Li6CeU2N6 in P-3 / r2SCAN meta-GGA / nearest-neighbour Li–N distance 2.05 Å / nearest-neighbour U–N distance 2.32 Å / nearest-neighbour Ce–N distance 2.52 Å